Calculations on AgPt₉Ta₂ (space group P4/mmm, #123) with r²SCAN yield an average volume of tantalum atoms by Bader partitioning of 11.6 Å³, an average volume of platinum atoms by Bader partitioning of 16.7 Å³ and an average volume of silver atoms by Bader partitioning of 14.1 Å³. With r2SCAN+rVV10, we obtain for Ac₂Br₅ (space group P2₁/m, #11) an average volume of actinium atoms by Bader partitioning of 27.5 Å³ and an average volume of bromine atoms by Bader partitioning of 36.6 Å³. With r²SCAN, we obtain for PtIrRhV (space group Pmmm, #47) an average volume of vanadium atoms by Bader partitioning of 8.9 Å³, an average volume of rhodium atoms by Bader partitioning of 14.2 Å³, an average volume of iridium atoms by Bader partitioning of 16.4 Å³ and an average volume of platinum atoms by Bader partitioning of 16.4 Å³. With r²SCAN, we obtain for Y12Al7Ge (space group I4/mcm) an average volume of yttrium atoms by Bader partitioning of 19.1 Å³, an average volume of aluminum atoms by Bader partitioning of 37.6 Å³ and an average volume of germanium atoms by Bader partitioning of 33.0 Å³. Calculations on Sn₅Y₈Sb (space group I4̄, #82) with r²SCAN yield an average volume of yttrium atoms by Bader partitioning of 18.2 Å³, an average volume of tin atoms by Bader partitioning of 42.4 Å³ and an average volume of antimony atoms by Bader partitioning of 42.0 Å³. Calculations on C₁₄H₁₈O₁₀S₂ (space group P1̄, #2) with r2SCAN+rVV10 yield an average volume of carbon atoms by Bader partitioning of 8.7 Å³, an average volume of hydrogen atoms by Bader partitioning of 4.9 Å³, an average volume of oxygen atoms by Bader partitioning of 17.2 Å³ and an average volume of sulfur atoms by Bader partitioning of 15.9 Å³. With r2SCAN+U, we obtain for Pd₃FeO₆ (space group Cmmm, #65) an average volume of iron atoms by Bader partitioning of 9.8 Å³, an average volume of palladium atoms by Bader partitioning of 12.7 Å³ and an average volume of oxygen atoms by Bader partitioning of 10.4 Å³. Calculations on Ba2CoSbO6 (space group I4/mmm) with r2SCAN+U yield an average volume of barium atoms by Bader partitioning of 20.9 Å³, an average volume of cobalt atoms by Bader partitioning of 8.0 Å³, an average volume of antimony atoms by Bader partitioning of 8.9 Å³ and an average volume of oxygen atoms by Bader partitioning of 12.5 Å³.